Computed values

compound  space group  system  method  remark  ballistic conductance per cross-sectional area of the bulk crystal for [1-10] transport at 300 K [×10¹⁵ S/m²]
HfN  Fm-3m  -  PBEsol on rescaled r2SCAN geometries  not checked against measurements  1.17
ZrAl3  I4/mmm  D0₂₃ structure  r²SCAN  not checked against measurements  0.430